Compound	Case	Method	⁷Li isotropic hyperfine coupling constant [MHz]	⁷Li dipolar hyperfine coupling T (A∥ = a_iso + 2T) [MHz]	⁷Li quadrupolar coupling constant C_Q [MHz]	net spin within the atom's Voronoi cell [electrons]
beta-gallium sesquioxide	defect pair of a Li-for-Ga substitution and a Hf-for-Ga substitution, charge +1, spin 1, on the Ga site with 4 O at a mean 1.84 Å and the Ga site with 6 O at a mean 2.00 Å, about C1 symmetry, nucleus: Li with 4 O at 1.82 to 1.94 Å, part of the defect, 1.94 Å from the atom with the most spin	DD-PBE0 on HSE06 geometries	-3.17	-1.62	0.17	-0.004